CuInS₂(101) [I4̄2d] covered by CsICl₂(011̄2) [R3̄m] by r2SCAN+rVV10 → W_sep 0.430 J/m2, shortest interatomic distance across the interface 2.61 Å, interfacial dipole energy -0.953 eV
MoTeS on Mo0.25W0.75S2 by r2SCAN+rVV10 with HSE06 band edges → barrier height for electrons going from Mo₀.₂₅W₀.₇₅S₂ to MoTeS -0.795 eV